DFT results

LAK on r2SCAN geometries gives an O atom (bonded to 1 In and 2 Ga; 3.29 Å from the defect) at an O vacancy holding one H (charge +1; as H on metal; the missing O was bonded to 2 In and 1 Ga; nearest metals Ga at 1.9 Å, In at 2.0 Å, In at 2.4 Å, Ga at 3.3 Å and Zn at 3.4 Å) in non-crystalline InGaZnO4 formed by cooling at 3 kelvin per picosecond (remark: such values missed their lab check; a learned potential made the glass) a ¹⁷O quadrupolar coupling constant C_Q of 5.63 MHz.